First-principles data

1. cubic ordered Mo0.75W0.25 (space group Pm-3n): DFT-PBEsol mean density of states in a window of roughly ±0.2 eV centred on EF 0.566 states/eV per atom
2. BaRuFeO6 (space group P312): DFT-PBEsol (remark: doubtful) mean density of states in a window of roughly ±0.2 eV centred on EF 0.418 states/eV per atom, maximum spin magnetic moment on a single atom 1.688 μB
3. tetragonal PtTa7 (space group I4/mmm), -1% uniaxial strain along [100]: BLYP mean density of states in a window of roughly ±0.2 eV centred on EF 0.743 states/eV per atom, total energy per atom referenced to zero strain 1.051 meV per atom, uniaxial stress σ (positive in tension) -1.790 GPa
4. hexagonal Hf3Sn (space group P6_3/mmc): DFT-r2SCAN mean density of states in a window of roughly ±0.2 eV centred on EF 0.706 states/eV per atom
5. ScS (space group P63/mmc): OFR2 mean density of states in a window of roughly ±0.2 eV centred on EF 0.567 states/eV per atom, Fermi velocity averaged over the Fermi surface 4.160 10⁵ m/s
6. tetragonal FeMnZn4 (space group P4/mmm): DFT (LDA) mean density of states in a window of roughly ±0.2 eV centred on EF 0.545 states/eV per atom, degree of spin polarisation around EF -0.11 %, maximum spin magnetic moment on a single atom 2.203 μB
7. orthorhombic B2Fe2In (space group Cmmm), on the lattice of Fe2AlB2: DFT-r2SCAN mean density of states in a window of roughly ±0.2 eV centred on EF 0.194 states/eV per atom, degree of spin polarisation around EF 19.26 %, maximum spin magnetic moment on a single atom 1.508 μB
8. tetragonal Ni2PbPt (space group I-4m2): PBEsol+SOC mean density of states in a window of roughly ±0.2 eV centred on EF 0.821 states/eV per atom